Computed values

## CaAg3Ga3 in P21/m, (010) surface, 8.7 Å film
OFR2 results
work function: 3.80 eV

## Hf3NbN4 in C2/c
PET-OMat-S (machine-learned potential) results
formation energy: -1.63 eV per atom